Computed values

Calculations on Ag(111)/tetragonal HfO2(100), lattice match 4 with r²SCAN+rVV10 with HSE06 band edges (remark: this method failed a lab check: a barrier's change between two metals on one substrate) yield an E_c − E_F at the interface of 2.74 eV and an E_F − E_v at the interface of 3.57 eV. With r²SCAN+rVV10 with HSE06 band edges, we obtain for HfC(100)/cubic CuI(110) (remark: this method failed a lab check: a barrier's change between two metals on one substrate) an E_c − E_F at the interface of 1.97 eV and an E_F − E_v at the interface of 0.584 eV. Calculations on hexagonal NbN(10-10)/Cu2ZnSiS4(010) with r²SCAN+rVV10 with HSE06 band edges (remark: this method failed a lab check: a barrier's change between two metals on one substrate) yield an E_c − E_F at the interface of 2.02 eV and an E_F − E_v at the interface of 0.684 eV. With r²SCAN+rVV10 with HSE06 band edges, we obtain for Pm-3m CoAl(110) on P-4m2 Ga2AsP(100) [zincblende (110)], fit 3 (remark: this method failed a lab check: a barrier's change between two metals on one substrate) an E_c − E_F at the interface of 0.855 eV and an E_F − E_v at the interface of 0.905 eV. Calculations on YGa2(10-11)/MgAl2O4(110) with r²SCAN+rVV10 with HSE06 band edges (remark: this method failed a lab check: a barrier's change between two metals on one substrate) yield an E_c − E_F at the interface of 3.12 eV and an E_F − E_v at the interface of 4.15 eV. With r²SCAN+rVV10 with HSE06 band edges, we obtain for Ta(110)/rhombohedral InSe(0001), lattice match 2 (remark: this method failed a lab check: a barrier's change between two metals on one substrate) an E_c − E_F at the interface of 0.691 eV and an E_F − E_v at the interface of 0.432 eV. With r²SCAN+rVV10 with HSE06 band edges, we obtain for C2/m NbAs2(001) on R-3m SrCN2(01-12), fit 4 (remark: this method failed a lab check: a barrier's change between two metals on one substrate) an E_c − E_F at the interface of 1.31 eV and an E_F − E_v at the interface of 3.10 eV. With r²SCAN+rVV10 with HSE06 band edges, we obtain for Rh(100)/RbNdO2(10-14) (remark: this method failed a lab check: a barrier's change between two metals on one substrate; 4f levels left out) an E_c − E_F at the interface of 2.06 eV and an E_F − E_v at the interface of 2.73 eV.